DFT results

Within r²SCAN+D4, the (0001) surface of Al2S3 [R-3m] is found to have an ionization energy of 7.2 eV.
The (101) surface of Y2ZnS4 [Pnma] was studied in r2SCAN, where its ionization energy equals 5.8 eV.
the Bi₅PS₆(201̄) surface [C2/m] was studied in r2SCAN, where its ionization energy equals 4.8 eV.
Within r2SCAN, a (100)-oriented surface of smirnite (Bi₂O₅Te) is found to have an ionization energy of 5.7 eV.
Within r2SCAN, the Cl₂CsKO₈(001) surface [P2₁/m] is found to have an ionization energy of 7.7 eV.
the HgO₂₇Zn₂₆(110) surface [F4̄3m] was studied in r2SCAN, where its ionization energy equals 6.1 eV.
Within r2SCAN, the AlBrO₃Sr₂(001) surface [P2₁/c] is found to have an ionization energy of 6.7 eV.
The (010) surface of PbAl2S4 [Cccm] was studied in r2SCAN, where its ionization energy equals 5.8 eV.
Within r2SCAN, the (100) surface of Na2Ti6O13 [C2/m] is found to have an ionization energy of 6.8 eV.
the Mg₄Se₃Te(112̄0) surface [R3m] was studied in r²SCAN+rVV10, where its ionization energy equals 5.9 eV.
Within r2SCAN, the (001) surface of Hg3ZnSe4 [I-42m] is found to have an ionization energy of 5.5 eV.
Within r2SCAN, the orthorhombic strontium hafnate(001) surface [Pnma] is found to have an ionization energy of 6.0 eV.